Calculated properties

| Formula | Case | Method | Remark | Result |
|---|---|---|---|---|
| V_Si close to the interface between nitrided SiO2 and the polar faces of 4H-SiC | 0.6 Å into the 4H-SiC from interface 1, the Si face, (0001), of 4H-SiC against nitrided SiO2, at a site bonded to 3 C + 1 N | HISS | one site in one model; one charge is only metastable; the same calculation in HSE06 missed its lab check | transition level above valence band of 4H-SiC (-3/-4) 4.06 eV |
| interstitial C defect in the near-interface region of an Al2O3/4H-SiC(0001) stack | 3.1 Å past interface 1 into amorphous Al2O3 on the 4H-SiC(0001) Si face, bonds to 1 Al and 2 O when charged +2, to 4 Al when charged -4 | r2SCAN meta-GGA | one site in one model; a metastable level in HSE06; the same calculation in HSE06 missed its lab check | transition level above valence band of 4H-SiC (0/-1) 1.34 eV |